LDA predicts that Ti5Nb in P6/mmm (remark: doubtful: the cell and its end members may not have kept one structure) has a ΔE_mix vs. P6/mmm Ti and P6/mmm Nb of 21.27 meV/atom.